DFT results

At the r2SCAN+rVV10 level, the SiH2I2/GaN(10-10) adsorption system with a bare substrate (associative (non-dissociative) adsorption at 1.01 nm⁻²) (remark: not checked against measurements; at best metastable, as a reacted form is lower in r2SCAN+rVV10) shows an adsorption energy (negative if bound) of -1.03 eV.
At the DFT-HSE06 level, Cr in an interstitial position in cristobalite-like germanium diselenide [I-42d, tetragonal] (remark: this charge state isn't settled) shows a distance from the Cr atom to its nearest neighbour, Se (charge +2) of 2.51 Å, a distance from the Cr atom to its nearest neighbour, Se (charge +1) of 2.57 Å, a distance from the Cr atom to its nearest neighbour, Se (charge 0) of 2.51 Å, a distance from the Cr atom to its nearest neighbour, Se (charge -1) of 2.50 Å, a distance from the Cr atom to its nearest neighbour, Se (charge -3) of 2.40 Å and a distance from the Cr atom to its nearest neighbour, Ge (charge -4) of 2.45 Å.
According to RPBE at r2SCAN's lattice, Si on Al's site next to interstitial N in wurtzite AlN [P63mc] (charge 0, Cs symmetry, local vibrational mode: the 2nd highest of 2) (remark: may lie within the host's longitudinal optical band) has a harmonic wavenumber of 892 cm-1.
At the PBEsol ΔSCF on r2SCAN+rVV10 geometries level, an As atom (bonded to 3 H, and to Co of the surface) of intact adsorbed AsH3 on adsorbate-free Co (0001) facet (adsorbate coverage of 1.19 per nm²) (remark: not checked against measurements; at best metastable, as a reacted form is lower) shows a core-level As 3d5/2 binding-energy shift (relative to As bonded to 3 H in gaseous AsH3, after adding the adsorbate-free surface's work function) of -1.44 eV.